HFeO₂ [Pmn2₁, orthorhombic] by TPSS (remark: doubtful: it includes the strain energy of another functional's geometry) => E_form -1.09 eV atom⁻¹; vs expt.: HFeO2 (goethite (α), Pnma): formation enthalpy = -559.3 kJ/mol (298 K)
ordered HgSe₀.₅Te₀.₅ [R-3m, rhombohedral] by PET-MAD-S 1.6 (machine-learned potential) => E_form -0.08 eV atom⁻¹
Al₂NiRh [P4/mmm, tetragonal] by DFT (PBE) => E_form -0.85 eV atom⁻¹
VZr₂HfN₄ [P4mm, tetragonal] by DFT (PBE) => E_form -1.53 eV atom⁻¹